DFT results

distorted cubic TaN(100) without adsorbates, surface Ta atom (bonded to 5 N, and to O of the adsorbate; 0.1 Å below the adsorbate-free surface's top heavy atom; Ta-N 1.96 to 2.35 Å, Ta-adsorbate O 1.94 Å) beside reacted O3 (split into 3 × O (on Ta)), coverage = 0.65/nm2 | r2SCAN ΔSCF on r2SCAN+rVV10 geometries (remark: its lab check passed, but had no case like this; the thin slab distorts; the surface is metastable, as it has a lower form; the slab is probably too thin, so it may be 0.4 eV off; its calibration, in a metal, may not carry over; other products may be lower) | tantalum 4f7/2 electron binding energy below the Fermi level after calibration against a single experimental peak 24.55 eV